Calculated properties

CH3OH* → CH2OH* + H* on Ru(0001) already carrying 5.9 × 10¹⁴ CO/cm² (1.02 nm² cell) was studied in harmonic transition-state theory on optB88-vdW//rev-vdW-DF2 (remark: the same calculation in rev-vdW-DF2 missed its lab check on clean surfaces' barriers), where its log10 of the forward rate constant in s⁻¹ at 200 °C equals 4.0, its log10 of the forward rate constant in s⁻¹ at 300 °C equals 5.4, its log10 of the forward rate constant in s⁻¹ at 400 °C equals 6.4 and its log10 of the reverse rate constant in s⁻¹ at 300 °C, per site at unit coverages equals 6.2.
Within harmonic transition-state theory on RPBE//rev-vdW-DF2, the reaction O2* → 2 O* on Rh(211) precovered with 1.7 (EtCp) per nm² (1.78 nm² cell) (remark: it may split as it lands) is found to have a log10 of the forward rate constant in s⁻¹ at 200 °C of 11.4, a log10 of the forward rate constant in s⁻¹ at 300 °C of 11.7 and a log10 of the forward rate constant in s⁻¹ at 400 °C of 11.9.
Within harmonic transition-state theory on r²SCAN+rVV10//rev-vdW-DF2, HCOOH(ads) → CHOH(ads) + O(ads) on acetylacetonate-covered Ir(111) (3.1 ligands/nm²) (1.61 nm² cell, acac: acetylacetonate) (remark: the same calculation in rev-vdW-DF2 missed its lab check on clean surfaces' barriers; the layer rearranges into a lower form than its reference; the layer has a lower arrangement that the search missed; counts from the reactant's rearranged layer; the top may be too high, as its layer is in a higher form than the reactant's; the search may have missed a lower arrangement of the layer) is found to have a log10 of the forward rate constant in s⁻¹ at 200 °C of -5.6, a log10 of the forward rate constant in s⁻¹ at 300 °C of -2.8, a log10 of the forward rate constant in s⁻¹ at 400 °C of -0.8 and a log10 of the reverse rate constant in s⁻¹ at 300 °C, per site at unit coverages of 7.5.
Within harmonic transition-state theory on rev-vdW-DF2, Al(CH3)3_ads + MoO2I2_ads → Al(CH3)3I_ads + MoO2I_ads over Mo(111) (remark: this method missed its lab check on barriers; a bond is so stretched that an adsorbate may be little more than its pieces; the barrier may be far too high, as the path may not begin at the reactant's lowest pose; only an estimate, as no saddle converged; further bonds break past the saddle) is found to have a log10 k_fwd (s⁻¹ per site, unit coverages) at 200 °C of -21.4, a log10 k_fwd (s⁻¹ per site, unit coverages) at 300 °C of -15.5 and a log10 k_fwd (s⁻¹ per site, unit coverages) at 400 °C of -11.3.